Computed values

At the r²SCAN level, hexagonal BaVSe3 shows a density of states within about 0.2 eV of the Fermi energy of 0.523 states/eV per atom, a spin polarisation in the vicinity of the Fermi level of 83.70 % and a largest atomic spin magnetic moment of 1.541 μB.

According to r²SCAN, wurtzite GaP ((10-10)-plane biaxial strain: +2%) has a strain energy of 9.554 meV/atom and an average in-plane stress (tensile positive) of 3.682 GPa.

According to LDA, ordered Ge0.5Sn0.5As (space group R3m, rhombohedral) (remark: doubtful: it includes the strain energy of another functional's geometry) has a ΔEf of 0.15 eV atom⁻¹.

At the PBE level, In2Te5 (space group I4/m, tetragonal) shows a ΔEf of -0.23 eV atom⁻¹. Experiment gives In2Te5 (phase not stated) a formation enthalpy of -175.3 kJ/mol (298.15 K).

At the MACE-MPA-0 (machine-learned potential) level, ordered GeS0.5Se0.5 (space group R3m, rhombohedral) shows a lowest zone-center optical phonon frequency (negative if imaginary) of 78.68 cm-1.

According to PBEsol, LaYAl2O6 (space group I-42m, tetragonal) (under uniaxial strain of -0.8% in the [100] direction) has a lattice constant c of 7.565 Å, a theoretical density of 6.031 g cm⁻³, a mean NN distance of 1.993 Å, a smallest first-neighbour distance of yttrium of 2.327 Å, a largest Y–ligand distance in the first coordination shell of 2.634 Å and an average strain perpendicular to the loading direction of 0.182 %.

At the PBE+U level, Ni2Si2O7 (space group C2/m, monoclinic) shows an average volume per atom of 10.7 Å3/atom.

At the PBEsol level, Ge3Sb4 (space group P63/m) shows an average volume per atom of 32.6 Å3/atom.

According to PBEsol, ordered InGa0.5Al0.5O3 (space group P-6m2, hexagonal) has a Hill shear modulus of 83.28 GPa, an E_VRH of 218.2 GPa, an elastic constant C11 of 289.3 GPa, an elastic constant C12 of 152.5 GPa and an elastic constant C13 of 136.0 GPa.

According to PBE, C3Ge2Si (space group P3m1) has an average volume per atom of 11.6 Å3/atom.

At the PBEsol level, anticotunnite Na2S shows a total energy with respect to the Fm-3m structure of 29.69 meV/atom.

According to GW (G0W0 from PBE), ordered Hf0.5Zr0.5S1.5Se0.5 (space group P3m1, trigonal) (+3.6% biaxial strain parallel to (0001), zero out-of-plane strain) has a theoretical min. direct gap of 2.127 eV.

At the PBEsol level, InGa3As2Sb2 (space group Pm) (-3% biaxial strain in the (001) plane) shows a strain energy of 18.59 meV/atom and an average in-plane stress (tensile positive) of -3.727 GPa.

At the rev-vdW-DF2 level, ordered MoS1.25Se0.25Te0.5 (space group P3m1, trigonal) ((0001)-plane biaxial strain: -3%) shows a strain energy of 28.05 meV/atom and an average in-plane stress (tensile positive) of -7.787 GPa.

According to r²SCAN, ordered RbAuI2.5Cl0.5 (space group Cm, monoclinic) has a length of lattice vector a of 13.38 Å, a lattice constant b of 8.035 Å, a lattice constant c of 8.635 Å, a theoretical density of 5.145 g cm⁻³, a mean NN distance of 2.769 Å and a lattice angle β of the conventional cell of 120.9 °.

According to MACE-MPA-0 (machine-learned potential), Hf4CN3 (space group Pm-3m, cubic) has a ΔEf of -1.67 eV atom⁻¹.